First-principles data

rVV10 run on In₂SSe₂ in No. 166 (remark: without LO-TO splitting) finished: highest-frequency Γ mode without LO–TO splitting = 202 cm⁻¹
LDA run on Nb₂Cu₃ in No. 71, in the Nb₂Pd₃ lattice finished: D(E) averaged from about 0.2 eV below to about 0.2 eV above E_F = 0.808 states/eV per atom
rev-vdW-DF2 run on Ta₄SiC in No. 10 finished: volume = 15.9 Å3/atom
PBEsol run on In3Ga2P2As3 in C2 finished: polycrystalline transverse sound velocity = 2.594 km s⁻¹, elastic Debye temperature θ_D = 295.2 K
r2SCAN run on CaSc2Pt3 in P4/mmm finished: D(E) averaged from about 0.2 eV below to about 0.2 eV above E_F = 0.523 states/eV per atom
HISS run on Ti₃Hf in No. 194 finished: volume = 18.5 Å3/atom
PBEsol run on InAl₅N₄Sb₂ in No. 146 finished: bulk modulus B = 85 GPa
r2SCAN run on Mg₄Ga₄PN₃ in No. 107 finished: density ρ = 4.294 g/cm3, nearest-neighbor distance averaged over all atoms = 2.027 Å, unit-cell edge length a = 4.727 Å, c lattice constant = 15.55 Å, mean nearest-neighbor distance d_NN(N) = 1.862 Å, mean nearest-neighbor distance d_NN(P) = 2.214 Å
PBEsol run on vacancy-ordered double perovskite cesium hexachloroplumbate(IV) finished: lowest Γ-point phonon frequency excluding acoustic modes (imaginary reported as negative) = 45.33 cm⁻¹
r2SCAN run on GaAl₂PSb₂ in No. 156, (0001) plane strained biaxially by +2.4% finished: volume = 27.4 Å3/atom
PBEsol run on CsCd4P2As in P4/mmm finished: lowest Γ-point phonon frequency excluding acoustic modes (imaginary reported as negative) = 37.43 cm⁻¹
r2SCAN run on Sr₂TiAlO₆ in No. 225, in the Sr₂ZrAlO₆ lattice finished: D(E) averaged from about 0.2 eV below to about 0.2 eV above E_F = 0.459 states/eV per atom